Simulation summary

- TiSi₂ (#70), antimony atoms randomly occupying silicon lattice sites, 2.9 defects per 100 lattice sites, i.e. 4% of the Si sublattice: PBEsol shortest distance from Sb to the nearest Sb 2.78 Å, shortest distance from Sb to the nearest Ti 2.58 Å, shortest distance from Sb to the nearest Si 2.57 Å, shortest distance from Ti to the nearest Ti 3.05 Å, shortest distance from Ti to the nearest Si 2.49 Å, shortest distance from Si to the nearest Si 2.42 Å